DFT results

compound; space group; system; functional; remark; result
Ta3MnSe8; Imm2; Bi substituting for Se (site 4 of 4), 1 in 16; HSE06; not the ground state; "net μ_spin per cell 6.819 μB; largest local magnetic moment (spin contribution) 3.885 μB"
BaNiO3; P63mc; Mo substituting for Ni, 1 in 6; r2SCAN; -; "net μ_spin per cell 2 μB; largest local magnetic moment (spin contribution) 1.521 μB"
AlGa6BAs8; Pm, monoclinic; H_i⁰, 32-atom supercell; r2SCAN; doubtful; "net μ_spin per cell 0.333 μB; largest local magnetic moment (spin contribution) 0.083 μB"
SnPt7; Fm-3m, cubic; Ni_Pt (next to 12 Pt), 1 out of 28; HSE06; doubtful; net μ_spin per cell 7.244 μB
alpha-Ge3N4; -; Re_Ge (site 2 of 2), 1 out of 12; LDA; -; "net μ_spin per cell 1 μB; largest local magnetic moment (spin contribution) 0.629 μB"
K2YSbTe4; P2/m; neutral Y vacancy, 32-atom cell; HSE06; doubtful; net μ_spin per cell 3 μB
zinc-blende BeS; F-43m, cubic; Si_S, 1 out of 27; optB88-vdW; -; "net μ_spin per cell 1.997 μB; largest local magnetic moment (spin contribution) 0.403 μB"
Mn3N2; I4/mmm, tetragonal; Be_Mn (5-fold site), 1 out of 24; HSE06; -; "net μ_spin per cell 4.084 μB; largest local magnetic moment (spin contribution) 3.512 μB"
Al2BaS2Se2; Cccm, orthorhombic; P_S, 1 out of 8; PBEsol; -; "net μ_spin per cell 1 μB; largest local magnetic moment (spin contribution) 0.387 μB"
SnH2F2; P21; In substituting for Sn, 1 in 6; rVV10; -; net μ_spin per cell 1 μB
rhombohedral FeBiO3; -; Y_Bi, 1 out of 8; PBEsol; -; "net μ_spin per cell 0.000 μB; largest local magnetic moment (spin contribution) 3.534 μB"
HfRhNi2; P4/mmm; Cu substituting for Rh, 1 in 8; PBEsol; doubtful: two programs disagree under PBEsol; net μ_spin per cell 0.000 μB
PdBaAsO5; C2/c, monoclinic; Te_As, 1 out of 4; r2SCAN+rVV10; doubtful; "net μ_spin per cell 0.000 μB; largest local magnetic moment (spin contribution) 0.000 μB"
In2YKI6; R3, rhombohedral; Y_In⁰ (site 1 of 2), 30-atom supercell; r2SCAN+D3(BJ); -; "net μ_spin per cell 2 μB; largest local magnetic moment (spin contribution) 0.420 μB"
VO2; Imma; -; HSE06; -; "net μ_spin per cell 8 μB; largest local magnetic moment (spin contribution) 0.897 μB"
wurtz-kesterite SnCoLi2S4; -; Ni_Li (site 2 of 2), 1 out of 8; N12; -; "net μ_spin per cell 13 μB; largest local magnetic moment (spin contribution) 2.177 μB"